Calculated properties

Within MS2, ordered CsYHgSe0.5S2.5 (space group Amm2) (remark: doubtful: it includes the strain energy of another functional's geometry) is found to have a ΔH_mix relative to CsYHgSe3 (Cmcm) and CsYHgS3 (Cmcm) of 3.981 meV per atom.